First-principles data

ωB97M-V/SMD//B3LYP-D4 predicts that the first transition state in the aqueous cleavage of the Al-N bond of Al(OH)2(H2O)-NHAl(OH)2(H2O) (a cluster model of AlN) by NH2OH (by its O) (3 further explicit waters, etchant at 1 mol/L, a path on which the metal first binds the new group; at this point: Al-O forms and H transfer) has a Al-N Wiberg bond order (bond to the leaving group) of 0.42, an intrinsic atomic orbital charge on the central Al of 1.45 e, an intrinsic atomic orbital charge on the leaving N of -1.05 e and a Al-O Wiberg bond order (forming bond) of 0.29.
ωB97M-V/SMD//B3LYP-D4 gives the second transition state for Al–N bond cleavage by aqueous Cl⁻ in the AlN cluster model Al(OH)2(H2O)-NHAl(OH)2(H2O) (3 further explicit waters, etchant at 1 mol/L, a path on which the metal first binds the new group; at this point: Al-N breaks) a Al-N Wiberg bond order (bond to the leaving group) of 0.12, an intrinsic atomic orbital charge on the central Al of 1.34 e and an intrinsic atomic orbital charge on the leaving N of -1.07 e.
ωB97M-V/SMD//B3LYP-D4 predicts that the intermediate in the aqueous cleavage of the Al-N bond of [Al(OH)3-NH2]⁻ (a cluster model of AlN in an alkali) by HF with H3O⁺ (3 further explicit waters, etchant at 1 mol/L, its parts already together, a path on which the metal first binds the new group; at this point: with the bond whole and a new group other than water on the metal) has a Al-N Wiberg bond order (bond to the leaving group) of 0.34, an intrinsic atomic orbital charge on the central Al of 1.51 e, an intrinsic atomic orbital charge on the leaving N of -0.80 e and a Al-F Wiberg bond order (new bond) of 0.51.
ωB97M-V/SMD//B3LYP-D4 predicts that aqueous [Al(OH)3-NH2]⁻ (unreacted, with the bond to be attacked shown as a dash) (remark: continuum solvation is poor at so high a charge) has a Al-N Wiberg bond order (bond to the leaving group) of 0.68, an intrinsic atomic orbital charge on the central Al of 1.45 e, an intrinsic atomic orbital charge on the leaving N of -1.14 e, a HOMO energy of -8.780 eV and a LUMO energy (may be a diffuse state) of 0.698 eV.
ωB97M-V/SMD//B3LYP-D4 gives the second transition state in the aqueous cleavage of the Al-N bond of Al(OH)2(H2O)-NHAl(OH)2(H2O) (a cluster model of AlN) by H2PO4⁻ (3 further explicit waters, etchant at 1 mol/L, a path on which the metal first binds the new group; at this point: Al-N breaks) a Al-N Wiberg bond order (bond to the leaving group) of 0.13, an intrinsic atomic orbital charge on the central Al of 1.50 e and an intrinsic atomic orbital charge on the leaving N of -1.07 e.
ωB97M-V/SMD//B3LYP-D4 gives the intermediate in the aqueous cleavage of the Al-N bond of [Al(OH)3-NH2]⁻ (a cluster model of AlN in an alkali) by HF2⁻ (3 further explicit waters, etchant at 1 mol/L, a path on which the metal first binds the new group; at this point: with the bond whole and a new group other than water on the metal) (remark: continuum solvation is poor at so high a charge) a Al-N Wiberg bond order (bond to the leaving group) of 0.31, an intrinsic atomic orbital charge on the central Al of 1.46 e, an intrinsic atomic orbital charge on the leaving N of -0.80 e and a Al-F Wiberg bond order (new bond) of 0.42.
ωB97M-V/SMD//B3LYP-D4 predicts that the reaction intermediate for cleavage of the Al–N bond in Al(OH)2(H2O)-NHAl(OH)2(H2O) (AlN cluster model) by H2SO4 in aqueous solution (3 further explicit waters, etchant at 1 mol/L, its parts already together, a path on which the metal first binds the new group; at this point: with the bond whole and a new group other than water on the metal) has a Al-N Wiberg bond order (bond to the leaving group) of 0.43, an intrinsic atomic orbital charge on the central Al of 1.44 e and an intrinsic atomic orbital charge on the leaving N of -1.05 e.